## Ag2CrBr6 (space group R-3)
r²SCAN+rVV10 results
lattice parameter along the a axis: 6.732 Å
lattice constant c: 18.07 Å
mass density: 5.248 g cm⁻³
mean distance to the closest neighbouring atom: 2.575 Å
average layer-to-layer distance: 6.024 Å

## Y3PtAu2In3 (space group P-62m, no. 189), (10-10) facet, 19.9 Å thick
DFT-HSE06 results
theoretical bandgap energy: 0.00 eV